BaCaMnTe3 (Pnma) | r²SCAN+rVV10 | highest lattice vibrational frequency 224 cm-1 | average phonon frequency 105 cm-1 | Debye temperature from the mean phonon frequency 202 K | max. phononic bandgap width 34 cm-1 | energy of zero-point lattice vibrations 19.6 meV atom⁻¹ | mass-specific isochoric heat capacity at 298 K 0.237 J/(g K)
AlAuAg2F6 (C2/m, #12) | r2SCAN | highest lattice vibrational frequency 666 cm-1 | frequency of the highest longitudinal optical (LO) mode at the Γ point 666 cm-1 | average phonon frequency 257 cm-1 | Debye temperature from the mean phonon frequency 494 K | max. phononic bandgap width 9 cm-1 | energy of zero-point lattice vibrations 47.9 meV atom⁻¹
Mg2FeO4 (Cmmm) | r²SCAN+U | highest lattice vibrational frequency 722 cm-1 | frequency of the highest longitudinal optical (LO) mode at the Γ point 722 cm-1 | average phonon frequency 423 cm-1 | Debye temperature from the mean phonon frequency 811 K | max. phononic bandgap width 0 cm-1 | energy of zero-point lattice vibrations 78.6 meV atom⁻¹
CdI2-type VI2 (P-3m1, #164) | r²SCAN+U+rVV10 | highest lattice vibrational frequency 222 cm-1 | average phonon frequency 121 cm-1 | Debye temperature from the mean phonon frequency 232 K | max. phononic bandgap width 67 cm-1 | energy of zero-point lattice vibrations 22.5 meV atom⁻¹ | mass-specific isochoric heat capacity at 298 K 0.237 J/(g K)
Cr4CoAgSe8 (F-43m, #216) | r2SCAN | highest lattice vibrational frequency 277 cm-1 | average phonon frequency 168 cm-1 | Debye temperature from the mean phonon frequency 323 K | max. phononic bandgap width 17 cm-1 | energy of zero-point lattice vibrations 31.3 meV atom⁻¹ | mass-specific isochoric heat capacity at 298 K 0.326 J/(g K)
Mg2TeO5 (C2/c, #15) | r2SCAN | highest lattice vibrational frequency 842 cm-1 | frequency of the highest longitudinal optical (LO) mode at the Γ point 842 cm-1 | average phonon frequency 411 cm-1 | Debye temperature from the mean phonon frequency 788 K | max. phononic bandgap width 0 cm-1 | energy of zero-point lattice vibrations 76.4 meV atom⁻¹
W3MoTe6Se2 (P-6m2) | r²SCAN+rVV10 | highest lattice vibrational frequency 295 cm-1 | average phonon frequency 158 cm-1 | Debye temperature from the mean phonon frequency 304 K | max. phononic bandgap width 0 cm-1 | energy of zero-point lattice vibrations 29.5 meV atom⁻¹ | mass-specific isochoric heat capacity at 298 K 0.180 J/(g K)
ordered Hf0.25Ti0.75N (Cmmm, #65) | r2SCAN | highest lattice vibrational frequency 630 cm-1 | average phonon frequency 368 cm-1 | Debye temperature from the mean phonon frequency 706 K | max. phononic bandgap width 164 cm-1 | energy of zero-point lattice vibrations 68.5 meV atom⁻¹ | mass-specific isochoric heat capacity at 298 K 0.399 J/(g K)
ZnMoO4 (P-1) | r2SCAN | highest lattice vibrational frequency 1004 cm-1 | frequency of the highest longitudinal optical (LO) mode at the Γ point 1004 cm-1 | average phonon frequency 369 cm-1 | Debye temperature from the mean phonon frequency 707 K | max. phononic bandgap width 250 cm-1 | energy of zero-point lattice vibrations 68.6 meV atom⁻¹
VGa3O7 (R3m, #160) | r2SCAN | highest lattice vibrational frequency 1042 cm-1 | frequency of the highest longitudinal optical (LO) mode at the Γ point 1042 cm-1 | average phonon frequency 398 cm-1 | Debye temperature from the mean phonon frequency 763 K | max. phononic bandgap width 117 cm-1 | energy of zero-point lattice vibrations 74.0 meV atom⁻¹
Cu4Y4K2Se9 (C2/m, #12) | r2SCAN | highest lattice vibrational frequency 239 cm-1 | frequency of the highest longitudinal optical (LO) mode at the Γ point 239 cm-1 | average phonon frequency 130 cm-1 | Debye temperature from the mean phonon frequency 250 K | max. phononic bandgap width 0 cm-1 | energy of zero-point lattice vibrations 24.2 meV atom⁻¹
Zr2Pr2O7 (Fd-3m, #227) | r2SCAN | highest lattice vibrational frequency 755 cm-1 | average phonon frequency 317 cm-1 | Debye temperature from the mean phonon frequency 609 K | max. phononic bandgap width 93 cm-1 | energy of zero-point lattice vibrations 59.0 meV atom⁻¹ | mass-specific isochoric heat capacity at 298 K 0.382 J/(g K)